Computed values

orthorhombic CoAlGe (space group Pnma, No. 62) / optPBE-vdW (remark: doubtful: it includes the strain energy of another functional's geometry) / energy of formation -0.28 eV/atom